Calculated properties

formula; case; functional; remark; result
N_Ru defect 2.1 Å below the Ru(0001) surface; N moves off-site on relaxation; rev-vdW-DF2; this method missed its lab check on pure metals; "energy change on replacing one ruthenium atom with nitrogen drawn from gaseous NH3 less 3/2 H2, the removed atom going to solid ruthenium 3.58 eV; solute segregation energy (zero at the corresponding site 4.2 Å deep, negative where this site is more stable) -0.52 eV"
hydrogen-free silicon oxycarbide glass with 9 atomic percent carbon (simulated as Si42C10O64); reaction Si-C + NH3 → Si-NH2 + H-C of one molecule with one Si-C bond, at one 1.97 Å bond picked as typical, with the attacked Si bonded to 3 O and 1 C, and the leaving C to 4 Si at angles of 100°, 110° and 111° to the bond, before the molecule comes; r²SCAN+rVV10; the glass is a bond-switching model; "q_Bader(attacked Si) 3.12 e; AIM charge on the departing carbon atom -2.72 e"
isolated neutral Ir–Tl diatomic system; lowest electronic state found, interaction energy divided by the bare nuclear Coulomb repulsion; scalar-relativistic r²SCAN; not checked against measurements; "screening function φ(1 Å) 0.00402; screening function φ(1.1 Å) 0.00283"
amorphous In-Ga oxide (In:Ga = 3:1); "O atom (bonded to 2 In and 1 Ga; 2.76 Å from the defect) at an O vacancy holding one H (charge +1; as H on metal; the missing O was bonded to 1 In and 2 Ga; nearest metals Ga at 1.7 Å, In at 2.2 Å, Ga at 2.4 Å, Ga at 2.7 Å and Ga at 3.5 Å)"; HSE06 on r²SCAN geometries; "such values missed their lab check; a learned potential made the glass"; ¹⁷O QCC (C_Q) 4.95 MHz
non-crystalline In–Ga–Zn oxide with [In]:[Ga]:[Zn] = 2:1:1; "O atom (bonded to 4 In; 3.45 Å from the defect) at interstitial H (charge -1; as H on metal; nearest metals Ga at 1.5 Å, In at 2.3 Å, In at 2.9 Å, In at 3.1 Å and In at 3.3 Å)"; HSE06 on r²SCAN geometries; "such values missed their lab check; a learned potential made the glass; usually not the lowest form at this charge; includes a lasting rearrangement of the glass"; ¹⁷O QCC (C_Q) 1.61 MHz
gaseous RuH2(PF3)4; name: dihydridotetrakis(trifluorophosphine)ruthenium; ωB97X-D3(BJ); -; "minimum bond angle θ(P–Ru–P) 96 deg; largest angle subtended at Ru by two P atoms 153 deg"
β-Si3N4; Pt at an interstitial site (Pt_i), charge -2, atom: Si with 4 N at 1.77 to 1.85 Å and 1 Pt at 2.47 Å, 2.5 Å from the defect; HSE06 ΔSCF on r²SCAN geometries; "such values missed their lab check; the frozen core may make Si's shifts 10 to 20% too large"; Si 2p core-level shift relative to the perfect crystal -1.29 eV
cerium-doped Hf0.5Zr0.5O2, orthorhombic, space group Pbcn (No. 60), 6.25% cation-site doping; lattice-matched to the polar phase's (001) plane under -1% biaxial strain, own minimum-energy orientation, cation disorder from a single Hf15Zr15Ce2O64 SQS; r²SCAN+rVV10; -; "O effective coordination number 2.9; mean interatomic distance from O to its bonded neighbors 2.097 angstrom"